With PBE+D3(BJ), we obtain for the neutral W vacancy in 2H-tungsten(IV) sulfide in P63/mmc, no. 194 (+2.4% biaxial strain in the (0001) plane, 24-atom supercell) (remark: doubtful: the moment doesn't fit the electron count, so bands are partly filled on this k-mesh) a net spin moment of the cell of 0.689 μB and a largest spin moment on one atom of 0.113 μB. Calculations on I-site Te (site 1 of 3) in ordered CsMgBr1.5I1.5 in Pm, no. 6 (doped with 11.1% tellurium) with PBEsol (remark: doubtful) yield a net spin moment of the cell of 1 μB. Calculations on the neutral Y vacancy in YN (yttrium(III) nitride) in P63/mmc, no. 194 (48 atoms per supercell) with r2SCAN (remark: doubtful: the moment doesn't fit the electron count, so bands are partly filled on this k-mesh) yield a net spin moment of the cell of 2.75 μB and a largest spin moment on one atom of 0.241 μB. Calculations on N-site C in AgNO2 (silver(I) nitrite) in Imm2, no. 44 (on 1 of 8 sublattice sites) with r2SCAN+D3(BJ) yield a net spin moment of the cell of 1 μB and a largest spin moment on one atom of 0.092 μB. Calculations on Si-site Mn in Ge2Si in Cm, no. 8 (on 1 of 10 sublattice sites) with PBEsol yield a net spin moment of the cell of 3 μB and a largest spin moment on one atom of 3.052 μB. With HSE06, we obtain for a neutral Cs self-interstitial in B2 caesium iodide (32 atoms per supercell) (remark: doubtful) a net spin moment of the cell of 1 μB. Calculations on the neutral Hf vacancy in alpha-hafnium nitride bromide (24 atoms per supercell) with LDA yield a net spin moment of the cell of 0.002 μB and a largest spin moment on one atom of 0.002 μB. Calculations on F substituting for O (site 1 of 4) in GeSiO4 in P21 (1 in 16) with PBE yield a net spin moment of the cell of 1 μB and a largest spin moment on one atom of 0.333 μB. Calculations on Si-site Al (site 2 of 2) in GeSi2N4 in P21/m, no. 11 (on 1 of 8 sublattice sites) with AM05 (remark: doubtful: the moment doesn't fit the electron count, so bands are partly filled on this k-mesh) yield a net spin moment of the cell of 0.657 μB and a largest spin moment on one atom of 0.200 μB. With mBJ, we obtain for a neutral Ti-on-Bi antisite (site 2 of 2) in Bi2TiMoO8 in C2 (24-atom cell) a net spin moment of the cell of 1 μB and a largest spin moment on one atom of 0.740 μB. Calculations on Ti substituting for V in TaVO5 in Pnma (1 in 4) with PBEsol (remark: doubtful) yield a net spin moment of the cell of 0.089 μB and a largest spin moment on one atom of 0.039 μB. With PBEsol+D3, we obtain for Sn-site Al in CdSnF6 in R-3, no. 148 (on 1 of 4 sublattice sites) a net spin moment of the cell of 1 μB and a largest spin moment on one atom of 0.157 μB. Calculations on the neutral P vacancy in ordered AlP0.25As0.75 in Pmm2, no. 25 (32 atoms per supercell) with PBE yield a net spin moment of the cell of 0.990 μB and a largest spin moment on one atom of 0.079 μB. Calculations on the neutral W vacancy in cubic tungstia (32 atoms per supercell) with r2SCAN yield a net spin moment of the cell of 6 μB and a largest spin moment on one atom of 0.771 μB. Calculations on a neutral Al-on-As antisite in AlAs (aluminium arsenide) (32 atoms per supercell) with PBE (remark: doubtful) yield a net spin moment of the cell of 1.99 μB. Calculations on Mn substituting for Al in AlTlS2 in P63/mmc (1 in 8) with r2SCAN yield a net spin moment of the cell of 3.996 μB and a largest spin moment on one atom of 3.876 μB.